First-principles data

Calculations on ScLa5As2S (Cm, #8) with PBEsol yield a longitudinal speed of sound in a polycrystal of 3.551 km/s, a transverse speed of sound in a polycrystal of 1.894 km/s and an elastic Debye temperature of 208.8 K.
With LDA, we obtain for a free-standing 2D crystal of NbZr2Se6 (C2/m, #12) (1L) (remark: doubtful: it includes the strain energy of another functional's geometry) a formation energy of -1.13 eV/atom.
Calculations on a Hg_Ga center in Ga2Ti3O (P4_132, #213) (1 out of 8) with HSE06 yield a substitution energy of 1.26 eV.
With PBEsol, we obtain for the (11-20) surface of TlMnAsI6 (P312) (3.7 Å film) a calculated band gap of 1.51 eV.
Calculations on the (10-11) facet of AgPt (R-3m, #166) (9.6 Å thick) with TM (remark: doubtful: it includes the strain energy of another functional's geometry) yield a surface energy of 1.77 J/m2.
With optPBE-vdW, we obtain for NiPt2RuMo4 (Amm2, #38) a volume of 14.9 Å³/atom.
Calculations on LaNbMnGe2 (I-4m2) with PET-OMat-S (machine-learned potential) yield a lowest optical phonon at the zone centre (negative if imaginary) of 99.59 cm⁻¹.
Calculations on a (001)-oriented film of NiWSi (~10 Å thick, indexed on the ordered crystal's axes, outermost W replaced by Ti) with PBEsol yield a work function of 4.15 eV.